DFT results

According to rSCAN, CoFe (Pm-3m) has a D(E) averaged from about 0.2 eV below to about 0.2 eV above E$_{F}$ of 0.378 states/eV per atom, a Fermi-surface average of v$_{F}$ of 5.559 10⁵ m/s, a spin polarisation near the Fermi level of -26.53 % and a largest local spin magnetic moment μ$_{spin}$ of 3.042 μ_B. As measured, it has an ordered moment of 2.9 μB (for Fe, ordered alloy, neutron diffraction and magnetometer).
According to revPBE, triclinic Ni$_{4}$HCl (P$\bar{1}$, No. 2) (in the unit cell of V$_{4}$HCl) has a D(E) averaged from about 0.2 eV below to about 0.2 eV above E$_{F}$ of 1.376 states/eV per atom, a spin polarisation near the Fermi level of -77.09 % and a largest local spin magnetic moment μ$_{spin}$ of 0.770 μ_B.
At the SCAN level, tetragonal Na$_{3}$Cd$_{2}$ (P4/mmm, No. 123) (under 2 GPa pressure) shows a D(E) averaged from about 0.2 eV below to about 0.2 eV above E$_{F}$ of 0.404 states/eV per atom.
At the PBEsol level, tetragonal Ni$_{3}$IrGe$_{2}$Si$_{2}$ (I4mm, No. 107) (uniaxial [110] strain of -3%) shows a D(E) averaged from about 0.2 eV below to about 0.2 eV above E$_{F}$ of 0.223 states/eV per atom.
According to PBE, a two-dimensional structure of HfTaSe$_{4}$ (-1% in-plane biaxial strain) has a D(E) averaged from about 0.2 eV below to about 0.2 eV above E$_{F}$ of 0.347 states/eV per atom, an energy relative to the unstrained structure of 2.564 meV per atom and a mean in-plane 2D stress (positive = tensile) of -0.955 N/m.
According to PBE, tetragonal Pb$_{2}$NbSnS$_{6}$ (P4/mmm, No. 123) has a D(E) averaged from about 0.2 eV below to about 0.2 eV above E$_{F}$ of 0.197 states/eV per atom.
At the revPBE level, hexagonal Hf$_{4}$Al$_{3}$ (P6/mmm, No. 191) shows a D(E) averaged from about 0.2 eV below to about 0.2 eV above E$_{F}$ of 0.416 states/eV per atom.
At the SCAN level, trigonal TaNbCN (P3m1, No. 156) (+2.4% strain along the [0001] axis, no transverse cell relaxation) shows a D(E) averaged from about 0.2 eV below to about 0.2 eV above E$_{F}$ of 0.518 states/eV per atom and a Fermi-surface average of v$_{F}$ of 3.778 10⁵ m/s.
At the LDA level, 3R-niobium disulfide shows a D(E) averaged from about 0.2 eV below to about 0.2 eV above E$_{F}$ of 0.839 states/eV per atom and a Fermi-surface average of v$_{F}$ of 2.635 10⁵ m/s.
According to PBEsol, trigonal PtNiCu$_{3}$ (P3m1, No. 156) (remark: doubtful) has a D(E) averaged from about 0.2 eV below to about 0.2 eV above E$_{F}$ of 0.775 states/eV per atom.
According to SCAN, Zr3ScN (Pm-3m) (at 1.5 GPa) has a D(E) averaged from about 0.2 eV below to about 0.2 eV above E$_{F}$ of 0.840 states/eV per atom.
According to PBEsol, A15 trimolybdenum silicide (Pm$\bar{3}$n, No. 223) has a D(E) averaged from about 0.2 eV below to about 0.2 eV above E$_{F}$ of 0.490 states/eV per atom, a modulus of rigidity (Hill average) of 139.6 GPa, a Hill Young's modulus E$_{H}$ of 356.9 GPa, a C11 of 502.0 GPa, a C12 of 151.5 GPa and a C44 of 119.8 GPa. In the lab, Mo3Si (Pm-3n) shows a Young's modulus of 294.2 GPa (293 K), a C11 of 505 GPa (single crystal, nanoindentation) and a C44 of 130 GPa (single crystal, nanoindentation).
At the PBEsol level, hcp lanthanum shows a D(E) averaged from about 0.2 eV below to about 0.2 eV above E$_{F}$ of 2.043 states/eV per atom and a Fermi-surface average of v$_{F}$ of 3.238 10⁵ m/s.
According to PBEsol, rhombohedral Sc$_{2}$CO (R$\bar{3}$m, No. 166) (remark: doubtful) has a D(E) averaged from about 0.2 eV below to about 0.2 eV above E$_{F}$ of 0.088 states/eV per atom.
At the PBEsol level, monoclinic TiMoGeSi$_{3}$ (C2, No. 5) shows a D(E) averaged from about 0.2 eV below to about 0.2 eV above E$_{F}$ of 0.423 states/eV per atom.
According to r2SCAN, RuHfPb2O6 (Fm-3m) has a D(E) averaged from about 0.2 eV below to about 0.2 eV above E$_{F}$ of 0.270 states/eV per atom, a spin polarisation near the Fermi level of -100 % and a largest local spin magnetic moment μ$_{spin}$ of 1.426 μ_B.
According to optB86b-vdW, tetragonal RbLaRu$_{2}$O$_{6}$ (P4/mmm, No. 123) has a D(E) averaged from about 0.2 eV below to about 0.2 eV above E$_{F}$ of 0.736 states/eV per atom, a spin polarisation near the Fermi level of 8.93 % and a largest local spin magnetic moment μ$_{spin}$ of 0.205 μ_B.
According to SCAN, cubic Zr$_{3}$NbN$_{4}$ (Pm$\bar{3}$m, No. 221) has a D(E) averaged from about 0.2 eV below to about 0.2 eV above E$_{F}$ of 0.391 states/eV per atom.
According to LDA, orthorhombic CoCuC$_{2}$ (Amm2, No. 38) (under 4.5 GPa pressure) (remark: doubtful: the run may have ended in a false, metastable or unconverged electronic or spin state) has a D(E) averaged from about 0.2 eV below to about 0.2 eV above E$_{F}$ of 0.563 states/eV per atom and a Fermi-surface average of v$_{F}$ of 3.002 10⁵ m/s.
According to PBE, trigonal PbGe$_{2}$C (P3m1, No. 156) has a D(E) averaged from about 0.2 eV below to about 0.2 eV above E$_{F}$ of 0.453 states/eV per atom and a Fermi-surface average of v$_{F}$ of 5.655 10⁵ m/s.
According to WC, orthorhombic SnSi$_{2}$ (Imma, No. 74) (applied [100]–[001] shear of +1.5%) has a D(E) averaged from about 0.2 eV below to about 0.2 eV above E$_{F}$ of 0.137 states/eV per atom.
At the PBE level, a two-dimensional structure of vanadium(III) chloride shows a D(E) averaged from about 0.2 eV below to about 0.2 eV above E$_{F}$ of 0.875 states/eV per atom, a spin polarisation near the Fermi level of 100 % and a largest local spin magnetic moment μ$_{spin}$ of 1.911 μ_B.
At the r2SCAN level, rhombohedral ordered Sn$_{0.1}$Si$_{0.9}$ (R3m, No. 160) (in the unit cell of GeSi$_{9}$) shows a D(E) averaged from about 0.2 eV below to about 0.2 eV above E$_{F}$ of 0.064 states/eV per atom.
At the PBEsol level, orthorhombic FePt$_{2}$Mn (Pmmm, No. 47) (remark: not the ground state) shows a D(E) averaged from about 0.2 eV below to about 0.2 eV above E$_{F}$ of 1.013 states/eV per atom, a Fermi-surface average of v$_{F}$ of 3.240 10⁵ m/s, a spin polarisation near the Fermi level of -13.61 % and a largest local spin magnetic moment μ$_{spin}$ of 3.418 μ_B.
According to RPBE, rhombohedral PbNi$_{3}$SnS$_{2}$ (R$\bar{3}$m, No. 166) (+2.4% (0001) biaxial strain, out-of-plane dimension fixed) has a D(E) averaged from about 0.2 eV below to about 0.2 eV above E$_{F}$ of 0.478 states/eV per atom, an energy relative to the unstrained structure of 7.483 meV per atom and a ⟨σ$_{∥}$⟩ (tension positive) of 2.697 GPa.
According to PBE, monoclinic Co$_{4}$HfZrSi$_{4}$ (C2/m, No. 12) ((100) biaxial strain, ε = +1%) has a D(E) averaged from about 0.2 eV below to about 0.2 eV above E$_{F}$ of 0.587 states/eV per atom, an energy relative to the unstrained structure of 2.776 meV per atom and a ⟨σ$_{∥}$⟩ (tension positive) of 3.093 GPa.
At the rSCAN level, tetragonal Ga$_{2}$AsBi (P$\bar{4}$m2, No. 115) (in the unit cell of In$_{2}$AsBi) shows a D(E) averaged from about 0.2 eV below to about 0.2 eV above E$_{F}$ of 0.456 states/eV per atom and a Fermi-surface average of v$_{F}$ of 8.628 10⁵ m/s.
At the r2SCAN+rVV10 level, Pb2BiPS6 (C2/m) (remark: doubtful) shows a D(E) averaged from about 0.2 eV below to about 0.2 eV above E$_{F}$ of 0.163 states/eV per atom.
According to AM05, MnAu2 (I4/mmm) has a D(E) averaged from about 0.2 eV below to about 0.2 eV above E$_{F}$ of 0.330 states/eV per atom, a Fermi-surface average of v$_{F}$ of 7.854 10⁵ m/s, a spin polarisation near the Fermi level of -7.66 % and a largest local spin magnetic moment μ$_{spin}$ of 3.999 μ_B. When MnAu2 (I4/mmm) is measured, the ordered moment is 3 μB (CaC2 type, for Mn).
At the PBEsol level, SiPdGe (P31m) shows a D(E) averaged from about 0.2 eV below to about 0.2 eV above E$_{F}$ of 0.382 states/eV per atom.
At the PBEsol level, CaCu5-type YCu$_{5}$ ((0001) biaxial strain, ε = -1.5%) (remark: doubtful: the average over energy may be far from the value at the Fermi level itself, and can even change the other way) shows a D(E) averaged from about 0.2 eV below to about 0.2 eV above E$_{F}$ of 0.522 states/eV per atom.
At the r2SCAN level, orthorhombic Ag$_{3}$Zn$_{3}$Si$_{2}$ (Pmm2, No. 25) shows a D(E) averaged from about 0.2 eV below to about 0.2 eV above E$_{F}$ of 0.294 states/eV per atom.